Simulation summary

compound, symmetry, method, formation energy per atom [eV per atom], experiment
NaCl-type ThGe, -, r2SCAN, -0.92, -
TaS, P6_3/mmc, r2SCAN, -0.80, -
RhSn2, I4/mcm, r2SCAN, -0.36, -
Ti3Fe3CoAl, Pmm2, r2SCAN, -0.32, -
BeB2, P6_3/mmc, r2SCAN, 0.14, BeB2 (phase not stated): formation enthalpy = -15.5 kcal/mol (298 K)
CdSb2Po2Br4, P3m1, HSE06+D3, -0.51, -
CaI2, Pbca, r2SCAN, -1.82, "CaI2 (CdI2 type, P-3m1): formation enthalpy = -127.8 kcal/mol (298 K)"
ThSbTe, I4/mmm, r2SCAN+rVV10, -1.21, -
SrZn5, P6/mmm, r2SCAN, -0.23, -
In3AsTeSe2, Pmm2, PBE, -0.38, -
MoPN, P3m1, r2SCAN, -0.56, -
alpha-GeS, Pnma, PBEsol, -0.31, formation enthalpy = -69 kJ/mol (298 K)
L12 Pd3Sn, Pm-3m, r2SCAN, -0.50, -
Sn6SiO8, F-43m, r2SCAN+rVV10, -1.72, -
tI-Na2ZnSn5, -, r2SCAN, -0.13, -
Nb2O5, Fmm2, r2SCAN, -2.87, Nb2O5 (phase not stated): formation enthalpy = -463.2 kcal/mol (298 K)